Compound  Space group  System  Functional  Remark  Result
Ag2Au9Sn  #123  neutral Ag vacancy, 24-atom simulation cell  r2SCAN  -  mean density of states in a window of roughly ±0.4 eV centred on E_F 0.339 states/eV per atom
rutile ruthenium dioxide  -  (100) slab, 4.5 Å thick layer  r2SCAN  doubtful: it includes the strain energy of another functional's geometry  surface energy γ 1.75 J/m^2
Ag7Sn  #225  neutral interstitial Ag, 32-atom simulation cell  r2SCAN  -  maximum host-atom displacement Δr_max 0.559 Å
NiAl2O4  Fd-3m  Ge substituting for Al, 1 in 16  r2SCAN+rVV10  doubtful: the run may have ended in a false, metastable or unconverged electronic or spin state  near-E_F spin polarization -100 %
RhPt2  I41/amd  (001) surface, 11.6 Å film  r2SCAN+SOC  doubtful: it includes the strain energy of another functional's geometry  surface energy γ 2.41 J/m^2
ordered Mg0.375Cd0.25Zn0.375O  #8  S-on-O substitution (site 4 of 8), 1 of 16 replaced  HSE06  -  calculated widest band gap in the vicinity of the Fermi level 2.251 eV; calculated highest occupied to lowest unoccupied eigenvalue gap 2.251 eV
AgPdZn2  #123  Fe-on-Pd substitution, 1 of 8 replaced  r2SCAN  -  mean density of states in a window of roughly ±0.4 eV centred on E_F 0.311 states/eV per atom; near-E_F spin polarization -2.50 %; net spin magnetisation per cell 2.367 μB; largest local spin magnetic moment μ_spin 2.686 μB
GdCuO2  P63/mmc  Ce substituting for Gd, 1 in 8  HSE06  -  largest local spin magnetic moment μ_spin 6.838 μB
Pb3SSeTe  #12  (100) slab, 13.0 Å thick layer  MS-B86bl  -  conduction band minimum below the vacuum level 3.50 eV
La2Pd9Zr  #123  neutral Zr antisite on the La site, 24-atom supercell, elemental reference states  r2SCAN  -  formation energy E_f 0.11 eV
Mg3La4Zn  P4/mmm  neutral Zn-on-La antisite (14-fold site), 32-atom cell, from the pure elements  SG4  doubtful: it includes the strain energy of another functional's geometry  formation energy E_f 1.08 eV
Ca5S8Y3  #166  Hf-on-Ca substitution (site 1 of 3), 1 of 10 replaced  LDA  doubtful: it includes the strain energy of another functional's geometry  ΔE_sub 2.24 eV
V5Cr3  P4/mmm  (110) surface, 4.1 Å film  HSE12s  doubtful  mean density of states in a window of roughly ±0.2 eV centred on E_F 0.976 states/eV per atom
BaCu2SnS4  P3121  Se substituting for S (site 1 of 2), 1 in 12  PBEsol  -  ΔE_sub 0.28 eV
CaBiS2Br  C2/m  -  MACE-MPA-0 (machine-learned potential)  -  heat of formation -1.29 eV per atom
niobium oxide dibromide  -  In-on-Nb substitution in a sheet, 1 of 8 replaced  r2SCAN+SOC  doubtful: it includes the strain energy of another functional's geometry  ΔE_sub 2.68 eV
AgF4NaO4V2  #13  Pb-on-Ag substitution, 1 of 4 replaced  PBEsol  -  calculated widest band gap in the vicinity of the Fermi level 1.553 eV; calculated highest occupied to lowest unoccupied eigenvalue gap 0.000 eV
As2BaNbNi  #119  neutral As vacancy, 25-atom simulation cell  TASK  -  mean density of states in a window of roughly ±0.4 eV centred on E_F 0.576 states/eV per atom
cubic dizirconium carbide  -  (001) slab, 4.7 Å thick layer  PBEsol  -  conduction band minimum below the vacuum level 3.58 eV
LaNbO8Zr2  #5  neutral Zr vacancy (4-fold site), 24-atom simulation cell  PBEsol  doubtful: the cell isn't fully relaxed  calculated widest band gap in the vicinity of the Fermi level 1.937 eV; calculated highest occupied to lowest unoccupied eigenvalue gap 0.000 eV
Mn2PuSi2  #139  -  LDA  -  mean density of states in a window of roughly ±0.2 eV centred on E_F 1.893 states/eV per atom; near-E_F spin polarization 74.60 %; largest local spin magnetic moment μ_spin 4.530 μB
ordered PbS0.875Se0.125  #65  -  SG4  -  calculated widest band gap in the vicinity of the Fermi level 0.260 eV; calculated highest occupied to lowest unoccupied eigenvalue gap 0.260 eV
TiV5  #12  -  HSE06  -  mean density of states in a window of roughly ±0.2 eV centred on E_F 1.205 states/eV per atom
Ag2AsSe3  #44  (010) slab, 6.0 Å thick layer  SG4  doubtful: it includes the strain energy of another functional's geometry  surface energy γ 0.19 J/m^2
Hf4Zr3C3N4  Cm  P substituting for C (site 2 of 3), 1 in 9  HSE06  -  ΔE_sub 1.32 eV
AuPt2Sc3  #123  -  OFR2  doubtful: the average over energy may be far from the value at the Fermi level itself, and can even change the other way  mean density of states in a window of roughly ±0.4 eV centred on E_F 0.621 states/eV per atom
Ni4P4Sc3  #12  -  mBEEF  -  mean density of states in a window of roughly ±0.4 eV centred on E_F 0.344 states/eV per atom
Ti3Te  Pm-3n  -  vdW-DF3-opt2  -  mean density of states in a window of roughly ±0.4 eV centred on E_F 1.393 states/eV per atom
Rh4Sc5Sn  #123  (110) slab, 4.4 Å thick layer  r2SCAN  -  mean NN distance 2.664 Å; slab thickness between the outermost nuclei 2.361 Å; minimum atomic pair distance r_min 2.580 Å
CaO2Zn  #62  -  MACE-MPA-0 (machine-learned potential)  -  mean atomic volume 12.4 A^3/atom
Li2TiF6  P-31m  -  PBEsol  -  second-order elastic constant C13 39.97 GPa; second-order elastic constant C33 128.7 GPa; second-order elastic constant C44 42.75 GPa; Hill-averaged Poisson ratio 0.237
O4Sc4Se4Ti  #12  (001) slab, 16.2 Å thick layer  AM05  doubtful: it includes the strain energy of another functional's geometry  surface energy γ 0.82 J/m^2